DFT results

Within HSE06, CsSi3BP4 in P21/m is found to have a computed VBM–CBM gap of 0.35 eV.

Within r2SCAN, Mn$_{2}$N$_{3}$Sn in Cmc2$_{1}$ (remark: without spin-orbit coupling) is found to have a computed VBM–CBM gap of 0.05 eV.

HgI$_{3}$Li in I$\bar{4}$ was studied in r2SCAN+rVV10, where its computed VBM–CBM gap equals 1.74 eV.

Within HSE06, Na7TlCl8 in R-3m is found to have a computed VBM–CBM gap of 4.09 eV.

As$_{2}$S$_{3}$ in Pmn2$_{1}$ was studied in HSE06, where its computed VBM–CBM gap equals 2.93 eV. In the lab, As2S3 (amorphous) shows an optical gap of 2.32 eV (Tauc plot).

GaMg$_{2}$NaTe$_{4}$ in Pmn2$_{1}$ was studied in HSE06, where its computed VBM–CBM gap equals 2.78 eV.

Within GW (G₀W₀@r2SCAN), GeO$_{4}$Ti in P2/c (start: r²SCAN) is found to have a computed VBM–CBM gap of 4.17 eV.

CaNb$_{2}$Se$_{4}$ in Pbcm was studied in HSE06, where its computed VBM–CBM gap equals 1.01 eV.